First-principles data

1. AlAs (aluminum arsenide), +4.5% uniaxial strain along [001]: LAK energy relative to the unstrained cell 13.32 meV/atom, uniaxial stress, positive in tension 4.188 GPa
2. Mg2Si in Fm-3m, +0.8% uniaxial strain along [111]: PET-MAD-S 1.6 (machine-learned potential) energy relative to the unstrained cell 0.501 meV/atom, uniaxial stress, positive in tension 0.915 GPa